DFT results

Calculations on the reaction Si-N + NH3 → Si-NH2 + H-N of one molecule with one Si-N bond in amorphous Si3N4 (at one 1.8 Å bond picked for a low transition state, with the attacked Si bonded to 4 N, and the leaving N to 3 Si at angles of 114° and 115° to the bond) with rev-vdW-DF2 on r2SCAN+rVV10 geometries (remark: barely checked against measurements; a learned potential made the glass; other bonds change too; probably about 0.2 eV too low, to judge by coupled cluster on molecules; the attacked bond doesn't fully break) yield a transition-state energy (relative to the free gas and the empty glass) of 0.94 eV.
Calculations on the reaction C2H2(g) → C2H2* (addition to dangling bonds; one C atom bonds to each site) at two neighbouring rebonded atoms at a step's foot (bare Si and bare Si) on otherwise H-terminated Si(001)-(2×1) with rebonded SB steps (in-plane supercell area 4.73 nm²) with rev-vdW-DF2//r2SCAN+rVV10 (remark: not checked against measurements; one of the step's bonds has already formed) yield an adsorption energy before reaction (negative if bound) of -0.89 eV.